Calculations on Mg2CoZn3 (space group No. 166) with PET-OMat-S (machine-learned potential) yield an elastic modulus C44 of 47.83 GPa, a polycrystalline Poisson's ratio ν (Hill average) of 0.261, a longitudinal sound velocity v_l (polycrystalline) of 5.043 km/s, a S-wave velocity of the polycrystalline material of 2.868 km/s and a Debye temperature Θ_D from the average sound velocity of 381.6 K.